First-principles data

| crystal | system | functional | remark | result |
|---|---|---|---|---|
| Bi replacing B next to a vacant N site in a free-standing h-BN monolayer | - | r2SCAN+rVV10 | the conduction band edge is a weakly bound state; such values missed their lab check | (0/+1) defect level below the bottom of the conduction band 3.99 eV; (-1/0) defect level below the bottom of the conduction band 1.88 eV |
| ferroelectric lithium metaniobate | B replacing Li | HSE06 hybrid DFT | the host's gap is unsure | (+1/+2) defect level below the bottom of the conduction band 0.84 eV |
| F on O's site in amorphous In-Ga oxide (In:Ga = 2:1) | at an O site originally bonded to Ga at 1.87 Å, Ga at 1.89 Å, In at 2.41 Å, In at 2.47 Å | HSE06 hybrid DFT | a learned potential made the glass; not checked against measurements; one site in one model; one of its charges may have a lower form; includes a lasting rearrangement of the glass | (-1/+1) defect level below the bottom of the conduction band -0.55 eV |
| H interstitial in amorphous In-Al-Zn-O (In:Al:Zn = 3:1:2) | mean over samples | r2SCAN meta-GGA | a learned potential made the glass; not checked against measurements; the RPA puts such levels lower in energy | Ec − E(+1/-1) between the ground-state sites of the two charge states (q = -1: hydride only) -1.06 eV |
| interstitial O in amorphous In-Ga-Zn oxide (In:Ga:Zn = 10:1:1) | mean over sites | HSE06 (relaxed in HSE06) | a learned potential made the glass; not checked against measurements, and a related check on crystals missed | (-1/0) defect level below the bottom of the conduction band 0.25 eV |
| self-trapped holes (a peroxide at charge +2) in amorphous In-Ga-Zn oxide (In:Ga:Zn = 2:1:2) | on atoms within a few Å of an O site at the top of the valence band, originally bonded to Zn at 1.91 Å, Zn at 1.95 Å, In at 2.04 Å, Zn at 2.22 Å | HSE06 (relaxed in HSE06) | a learned potential made the glass; not checked against measurements, and a related check on crystals missed; one site in one model | (+1/+2) defect level below the bottom of the conduction band 1.42 eV; (0/+2) defect level above the top of the valence band 0.82 eV; (+1/+2) defect level above the top of the valence band 1.04 eV |
| H interstitial in amorphous In-Sn-Zn-O (In:Sn:Zn = 4:1:1) | mean over samples | r2SCAN meta-GGA | a learned potential made the glass; not checked against measurements; the RPA puts such levels lower in energy | Ec − E(+1/-1) between the ground-state sites of the two charge states (q = -1: hydride only) -1.47 eV |
| O at an interstitial site in amorphous In-Zn oxide (In:Zn = 5:1 at. ratio) | at a site where it rests at charge 0 as a peroxide ion, with O bonded to In at 2.26 Å, In at 2.33 Å, and O bonded to Zn at 2.06 Å, In at 2.29 Å, In at 2.36 Å | HSE06 (relaxed in HSE06) | a learned potential made the glass; not checked against measurements, and a related check on crystals missed; one site in one model; a lower form of another sort isn't counted | (-1/0) defect level below the bottom of the conduction band 0.12 eV; (-1/0) defect level above the top of the valence band 1.72 eV |
| H interstitial in amorphous In-Si-Zn-O (In:Si:Zn = 3:1:2) | 145-atom sample no. 2 | DD-PBE0 | a learned potential made the glass; not checked against measurements | Ec − E(+1/-1) between the ground-state sites of the two charge states (q = -1: hydride only) -0.27 eV; energy of the conduction band minimum relative to the (+1/-1) transition level, between each charge state's most favourable site -0.12 eV |
| Cl_O in amorphous In-Ga-Zn-O (In:Ga:Zn = 3:2:1) | at an O site originally bonded to Ga at 1.88 Å, Ga at 1.89 Å, In at 2.25 Å, In at 2.29 Å | HSE06 (relaxed in HSE06) | a learned potential made the glass; not checked against measurements; one site in one model; one of its charges may have a lower form; includes a lasting rearrangement of the glass | (-1/+1) defect level below the bottom of the conduction band -0.58 eV |
| O at an interstitial site in amorphous In-Ga oxide (In:Ga = 1:5 at. ratio) | at a site where it rests at charge 0 as a peroxide ion, with O bonded to Ga at 1.97 Å, Ga at 2.01 Å, and O bonded to Ga at 1.92 Å, Ga at 2.02 Å | HSE06 (relaxed in HSE06) | a learned potential made the glass; not checked against measurements, and a related check on crystals missed; the RPA puts such levels lower in energy; one site in one model; includes a lasting rearrangement of the glass | (-2/0) defect level below the bottom of the conduction band 1.47 eV |
| self-trapped holes (a peroxide at charge +2) in amorphous In-Ga-Zn oxide (In:Ga:Zn = 2:3:1) | on atoms within a few Å of an O site at the top of the valence band, originally bonded to Ga at 1.86 Å, Zn at 1.88 Å, In at 2.06 Å | HSE06 (relaxed in HSE06) | a learned potential made the glass; not checked against measurements, and a related check on crystals missed; one site in one model | (0/+2) defect level below the bottom of the conduction band 1.72 eV; (0/+2) defect level above the top of the valence band 0.93 eV |